Simulation summary

1. VO2 (Pbcn): r²SCAN mass per unit volume 4.74 g/cc, energy above the lowest-energy combination of other phases 9 meV atom⁻¹, cohesive energy (E$_{coh}$) 6.08 eV atom⁻¹, electronic density of states at the Fermi level N(E$_{F}$) 0.14 per eV per atom; vs lab value: VO2 (monoclinic, P21/c): cohesive energy = 5.9241 eV per atom (0 K); VO2 (P21/c): density = 4.654 g/cm³